First-principles data

| Crystal | System | Functional | Remark | Built-in voltage (ΦBn,top − ΦBn,bottom)/q at D = 0 [V] |
|---|---|---|---|---|
| a shorted capacitor of polar (Pca21) Hf0.5Zr0.5O2 (001) between Mo(110) electrodes | 8 cation planes thick, ordered alloy, bcc Mo strained to fit the film, abrupt single-domain model, polarization counted from cubic fluorite, with Ti in place of all the outermost cations at its top interface | TASK on r2SCAN+rVV10 geometries | not checked against measurements; such voltages were far off in lab checks, mostly with the wrong sign | 0.04 |